## Si(111), with one H on each top Si atom, band of the bend of SiH bonded to three Si (mixed with the symmetric Si-C stretch of CH3 bonded to Si; 9 modes per cell) at the reacting site after the step Si-H* + SiMe3(NMe2) → Si-SiMe3* + HNMe2, 1.2 nm² cell
rev-vdW-DF2 results
remark: the product may have lower forms
harmonic wavenumber (intensity-weighted mean): 612 cm-1

## m-hafnia, Ti_{Hf}-N_{i}, charge -1, at a 3-fold site of O, C1 symmetry, local vibrational mode: the only one, mainly a stretch of O-N
PBEsol at r2SCAN's lattice results
remark: its lab check passed, but had no case like this; the structure may be metastable in r2SCAN
harmonic wavenumber: 952 cm-1

## clean GaN(10-10), band of the antisymmetric Ga-N stretch of NH bonded to three Ga (mixed with the skeletal bend at NH bonded to three Ga; 2 modes per cell) at the reacting site after the step H2O(g) → OH* + H* (at two bonded surface atoms (bare Ga and bare N)), 1.3 nm² cell
r2SCAN+rVV10 results
remark: the product may have lower forms; less sure, as it couples to atoms that were held
harmonic wavenumber (intensity-weighted mean): 589 cm-1
harmonic wavenumber with D in place of H: 538 cm-1

## Ge(100)-(2×1), with one H on each dimer atom, band of the Ge-H stretch of GeH bonded to three Ge (one mode per cell) at the reacting site before the step Ge-H* + SiMe3(NMe2) → Ge-SiMe3* + HNMe2, 1.3 nm² cell
PBEsol results
harmonic wavenumber: 1997 cm-1

## OH-terminated α-cristobalite SiO2(101) with 4.9 single Si-OH groups per nm², band of the rock of CH3 bonded to N (the 3rd highest in wavenumber of 3 such; 2 modes per cell) at the reacting site after the step O-H* + Mo(NtBu)2(NMe2)2 → O-Mo(NtBu)2(NMe2)* + HNMe2, in-plane cell area of 1.6 nm²
r2SCAN+rVV10 results
remark: such values missed their lab check in r2SCAN+rVV10; the product may have lower forms
harmonic wavenumber (intensity-weighted mean): 1066 cm-1
harmonic wavenumber with D in place of H: 827 cm-1

## AlN(10-10) with all Al on-top sites singly occupied by NH2 and all N on-top sites by H, band of the wag of NH2 bonded to Al (mixed with the torsion of NH2 bonded to Al; 5 modes per cell) at the reacting site before the step N-H* + HfCl4 → N-HfCl3* + HCl, in-plane cell area of 0.9 nm²
r2SCAN+rVV10 results
remark: less sure, as it couples to atoms that were held
harmonic wavenumber (intensity-weighted mean): 621 cm-1
harmonic wavenumber with D in place of H: 458 cm-1

## monoclinic zirconium dioxide, F_{i}-H_{i}, charge 0, C1 symmetry, local vibrational mode: the 2nd highest of 2, a bend or wag of H across its bond to O
HSE06 at r2SCAN's lattice results
remark: the structure may be metastable in r2SCAN
harmonic wavenumber: 933 cm-1

## β-Si3N4(0001) covered with NH2 (6.0 nm⁻²) and NH (6.0 nm⁻²), band of the scissor of NH2 bonded to Si (7 modes per cell) at the reacting site before the step N-H* + MoF6 → N-MoF5* + HF, in-plane cell area of 1.5 nm²
rev-vdW-DF2 results
remark: such values missed their lab check in r2SCAN+rVV10
harmonic wavenumber (intensity-weighted mean): 1484 cm-1

## gaseous BH(OH)⁻, singlet, anion of: hydrido(hydroxo)boron
ωB97X-D3(BJ) results
harmonic wavenumber (mode 1 of 6 in ascending order): 814 cm-1
harmonic wavenumber (mode 2 of 6 in ascending order): 925 cm-1
harmonic wavenumber (mode 3 of 6 in ascending order): 1065 cm-1
harmonic wavenumber (mode 4 of 6 in ascending order): 1174 cm-1
harmonic wavenumber (mode 5 of 6 in ascending order): 2128 cm-1
harmonic wavenumber (mode 6 of 6 in ascending order): 3952 cm-1

## α-aluminum oxide (R-3c, No. 167), point defect C_{Al}, charge +3, C1 but nearly C3 symmetry, local vibrational mode: the highest of 3
HSE06 at r2SCAN's lattice results
remark: its lab check passed, but had no case like this
harmonic wavenumber: 1450 cm-1